Simulation summary

Q: What does RPBE on rescaled rev-vdW-DF2 geometries give for the N-terminated (10-11) surface of epsilon-phase TaN containing one Zn-on-Ta point defect at a depth of 0.6 Å (remark: the same calculation in rev-vdW-DF2 missed its lab check on pure metals)?
A: The E_f(Zn_Ta) with respect to solid Zn and Ta is 1.58 eV and the seg. energy (ref. like site at depth 3.7 Å, negative favors this site) is -2.09 eV.

Q: What does rev-vdW-DF2 give for Sc_Mo in Mo3Si(110) (Si-terminated, site depth 2.4 Å) (remark: this method missed its lab check on pure metals)?
A: The E_f(Sc_Mo) with respect to solid Sc and Mo is 0.18 eV and the seg. energy (ref. like site at depth 4.1 Å, negative favors this site) is 0.29 eV.